Simulation summary

Zn4S2SeTe (space group P3m1) / DFT (PBE) / calculated band gap: 0.31 eV